With vdW-DF2, we obtain for AsH3 adsorbed on bare Mo(110) (coverage 0.89 per nm², intact) (remark: at best metastable, as a reacted form is lower in r2SCAN+rVV10) a shortest bond length between an As atom of the adsorbate and an Mo atom of the surface of 2.73 Å.